compound; system; method; remark; force pulling the departing fragment back (at 15.32 fs) [eV/Å]; force pulling the departing fragment back (at 31.73 fs) [eV/Å]; force pulling the departing fragment back (at 49.63 fs) [eV/Å]; force pulling the departing fragment back (at 70.63 fs) [eV/Å]; force pulling the departing fragment back (at 94.74 fs) [eV/Å]; force pulling the departing fragment back (at 125.02 fs) [eV/Å]
initially bare monoclinic HfO2(-111), then modified (O replaced by 2 Cl: 0.8 per nm²); recoil ejection of HfCl2 from the surface, kick along the outward normal to the group HfCl2 as a whole with ligands that it shared with its neighbours, which has 5 Hf-O and 3 Cl-Hf bonds to the surface and whose Hf lies 1.77 Å below the highest atom, 1.31 nm² cell at 0 K, one trajectory after a recoil of 17.1 eV, the departing fragment being the kicked atoms with any ligands that hung on them, less any that have broken away; r2SCAN molecular dynamics; may be off, as the trajectory didn't conserve energy well; 6.60; 6.70; 4.78; 3.75; 4.06; 5.04